Computed values

ZnTa₅ in Cmmm was studied in r2SCAN meta-GGA, where its ρλ product along the least favorable axis equals 14.6 ×10⁻¹⁶ Ω m².
Al₂Cu₄VTi in P4/mmm was studied in r2SCAN meta-GGA, where its ρλ product along the least favorable axis equals 24.2 ×10⁻¹⁶ Ω m².
Ga₂ZnPtSr in I4̄m2 was studied in r2SCAN meta-GGA, where its ρλ product along the least favorable axis equals 13.9 ×10⁻¹⁶ Ω m².
iridium (Ir) in P4₂/mnm was studied in r2SCAN meta-GGA, where its ρλ product along the least favorable axis equals 6.83 ×10⁻¹⁶ Ω m².